Calculated properties

CsCl-type LaSb (Pm-3m)
functional: MS0
electronic density of states near the Fermi level (within about 0.2 eV): 0.640 states/eV per atom
Fermi-surface average of v_F: 3.833 10⁵ m/s

FeHf2Ga2 (P4/mbm)
functional: MS-PBEl
electronic density of states near the Fermi level (within about 0.2 eV): 0.528 states/eV per atom
near-E_F spin polarization: -8.27 %
largest local magnetic moment (spin contribution): 2.047 μB

Fe4CuPd2Ni (P4/mmm)
functional: DFT (PBEsol)
electronic density of states near the Fermi level (within about 0.2 eV): 0.679 states/eV per atom
near-E_F spin polarization: -52.85 %
largest local magnetic moment (spin contribution): 2.734 μB
magneto-crystalline anisotropy energy per atom (positive values indicate an easy axis): 0.129 meV atom⁻¹
volumetric magnetocrystalline anisotropy K_mc (positive for easy axis, negative for easy plane): 1.694 MJ/m³
orbital moment m_orb of the most strongly magnetic element: 0.064 μB

Ti6CSe2 (C2/m)
functional: DFT (PBEsol)
electronic density of states near the Fermi level (within about 0.2 eV): 0.689 states/eV per atom

Rb2RuF6 (P-3m1)
functional: DFT-LDA
electronic density of states near the Fermi level (within about 0.2 eV): 0.856 states/eV per atom
near-E_F spin polarization: -100 %
largest local magnetic moment (spin contribution): 1.500 μB

Ba2NiO2F2 (I4/mmm)
functional: DFT (PBEsol)
electronic density of states near the Fermi level (within about 0.2 eV): 0.506 states/eV per atom
near-E_F spin polarization: -79.73 %
largest local magnetic moment (spin contribution): 0.887 μB

TaNb2S3Se3 (P3m1)
functional: vdW-DF3-opt1
electronic density of states near the Fermi level (within about 0.2 eV): 0.624 states/eV per atom

Ti (R-3m), ε_[1-100] = +0.8%, uniaxial
functional: r2SCAN meta-GGA
electronic density of states near the Fermi level (within about 0.2 eV): 1.093 states/eV per atom
Fermi-surface average of v_F: 2.954 10⁵ m/s
total energy per atom referenced to zero strain: 0.328 meV atom⁻¹
uniaxial normal stress (compression negative): 1.019 GPa

CdO (Fm-3m), biaxial ε_∥ = -0.8%, (001) plane
functional: optB86b-vdW
electronic density of states near the Fermi level (within about 0.2 eV): 0.209 states/eV per atom
Fermi-surface average of v_F: 2.187 10⁵ m/s
total energy per atom referenced to zero strain: 1.312 meV atom⁻¹
average in-plane normal stress (+ tensile, − compressive): -1.735 GPa

TiIr2Ga (I4/mmm), ε_[001] = -3%, uniaxial
functional: MS1
electronic density of states near the Fermi level (within about 0.2 eV): 0.239 states/eV per atom
Fermi-surface average of v_F: 7.042 10⁵ m/s

Nb3Pd (Pm-3n)
functional: DFT (PBEsol)
electronic density of states near the Fermi level (within about 0.2 eV): 1.173 states/eV per atom
Hill shear modulus: 75.98 GPa
VRH Young's modulus: 202.5 GPa
C11: 366.5 GPa
C12: 119.6 GPa
C44: 54.31 GPa

NbMnFe (Imma), -1% uniaxial strain along [100]
functional: DFT (PBEsol)
electronic density of states near the Fermi level (within about 0.2 eV): 1.268 states/eV per atom
total energy per atom referenced to zero strain: 1.135 meV atom⁻¹
uniaxial normal stress (compression negative): -2.913 GPa

Ag3CuSe2 (R32), -1.5% biaxial strain in the (11-20) plane, other dimensions held
functional: BEEF-vdW
electronic density of states near the Fermi level (within about 0.2 eV): 0.061 states/eV per atom
total energy per atom referenced to zero strain: 3.937 meV atom⁻¹
average in-plane normal stress (+ tensile, − compressive): -1.874 GPa

Zr6RuSe (P-1)
functional: SOGGA
electronic density of states near the Fermi level (within about 0.2 eV): 0.769 states/eV per atom

Sn4GeSiC2 (Pm), +1.5% uniaxial strain along [100]
functional: DFT (PBEsol)
electronic density of states near the Fermi level (within about 0.2 eV): 0.237 states/eV per atom
total energy per atom referenced to zero strain: 1.799 meV atom⁻¹
uniaxial normal stress (compression negative): 1.792 GPa

MnRu3Co2 (Amm2)
functional: DFT (PBEsol)
electronic density of states near the Fermi level (within about 0.2 eV): 1.123 states/eV per atom

HfTiZr4Ga4 (P4/m)
functional: rVV10
electronic density of states near the Fermi level (within about 0.2 eV): 1.080 states/eV per atom
near-E_F spin polarization: -1.19 %
largest local magnetic moment (spin contribution): 0.761 μB

Mn4PdPtNi4 (P4/m)
functional: PBEsol+SOC
electronic density of states near the Fermi level (within about 0.2 eV): 0.624 states/eV per atom
largest local magnetic moment (spin contribution): 3.388 μB
maximum absolute local orbital moment: 0.035 μB

K2TaBr6 (Fm-3m), +2.4% uniaxial strain along [110]
functional: r2SCAN meta-GGA
electronic density of states near the Fermi level (within about 0.2 eV): 0.979 states/eV per atom
total energy per atom referenced to zero strain: 1.043 meV atom⁻¹
uniaxial normal stress (compression negative): 0.384 GPa

Hf2Ge (I4/mcm), ε_[001] = +1%, uniaxial
functional: HSE12s+SOC
remark: doubtful
electronic density of states near the Fermi level (within about 0.2 eV): 0.371 states/eV per atom

U2RhC2 (I4/mmm)
functional: DFT-LDA
electronic density of states near the Fermi level (within about 0.2 eV): 1.758 states/eV per atom
near-E_F spin polarization: 39.79 %
largest local magnetic moment (spin contribution): 0.472 μB

Pd5SnGe (P4/mmm)
functional: TASK
electronic density of states near the Fermi level (within about 0.2 eV): 0.158 states/eV per atom

B2 RhAl, biaxial ε_∥ = +2%, (110) plane
functional: TASK
electronic density of states near the Fermi level (within about 0.2 eV): 0.292 states/eV per atom
Fermi-surface average of v_F: 5.778 10⁵ m/s

GdCo2Ge2 (I4/mmm), lattice fixed to that of NpCo2Ge2
functional: HSE06 hybrid DFT
remark: doubtful: the cell isn't fully relaxed
electronic density of states near the Fermi level (within about 0.2 eV): 0.225 states/eV per atom
near-E_F spin polarization: 6.53 %
largest local magnetic moment (spin contribution): 7.189 μB

CuAg6Bi2 (P-62m)
functional: DFT (PBEsol)
remark: doubtful: the k-mesh, or the interpolation on it, may be too coarse
electronic density of states near the Fermi level (within about 0.2 eV): 0.286 states/eV per atom

Mn4Ir2Co (R-3m)
functional: r2SCAN meta-GGA
electronic density of states near the Fermi level (within about 0.2 eV): 1.198 states/eV per atom
near-E_F spin polarization: 14.63 %
largest local magnetic moment (spin contribution): 3.741 μB

MoB3 (R-3m)
functional: DFT (PBEsol)
electronic density of states near the Fermi level (within about 0.2 eV): 0.259 states/eV per atom

2H-TaS2 (P6_3/mmc), biaxial ε_∥ = -0.5%, (0001) plane
functional: optB88-vdW
electronic density of states near the Fermi level (within about 0.2 eV): 0.802 states/eV per atom
total energy per atom referenced to zero strain: 0.730 meV atom⁻¹
average in-plane normal stress (+ tensile, − compressive): -1.351 GPa

SnIrF6 (R-3)
functional: r2SCAN meta-GGA
electronic density of states near the Fermi level (within about 0.2 eV): 0.536 states/eV per atom

RuCo4Al5 (P4/mmm)
functional: r2SCAN meta-GGA
electronic density of states near the Fermi level (within about 0.2 eV): 0.302 states/eV per atom
Hill shear modulus: 135.9 GPa
VRH Young's modulus: 332.6 GPa
C11: 348.0 GPa
C12: 122.3 GPa
C13: 126.1 GPa

MgAg2Zn (P4/mmm), lattice fixed to that of MgAg2Sn
functional: DFT (PBEsol)
electronic density of states near the Fermi level (within about 0.2 eV): 0.307 states/eV per atom

B2 USb
functional: DFT (PBEsol)
electronic density of states near the Fermi level (within about 0.2 eV): 2.448 states/eV per atom
Fermi-surface average of v_F: 1.220 10⁵ m/s
near-E_F spin polarization: 82.26 %
Hill shear modulus: 30.59 GPa
VRH Young's modulus: 82.78 GPa
C11: 130.4 GPa